Calculated properties

r2SCAN+rVV10 predicts that Sr2IrO5 in Pnma, no. 62 has a magnetic moment of 0.00 Bohr magnetons per atom.
r2SCAN gives ZnTiN2 in P6_3/mmc, no. 194 a magnetic moment of 0.00 Bohr magnetons per atom.
r2SCAN predicts that Be15WS16 in I-43m, no. 217 has a magnetic moment of 0.00 Bohr magnetons per atom.
r2SCAN+rVV10 predicts that Th5SbTe4 in P4/mmm, no. 123 has a magnetic moment of 0.00 Bohr magnetons per atom.
r2SCAN gives AsSe2S in P1 a magnetic moment of 0.00 Bohr magnetons per atom.
r2SCAN predicts that zeta-CoZn13 has a magnetic moment of 0.00 Bohr magnetons per atom.
r2SCAN+rVV10 predicts that CdPbSbAs in Cc, no. 9 has a magnetic moment of 0.00 Bohr magnetons per atom.
HSE06+D3 predicts that Cu2ZnSiTe2S2 in P1, no. 1 has a magnetic moment of 0.00 Bohr magnetons per atom.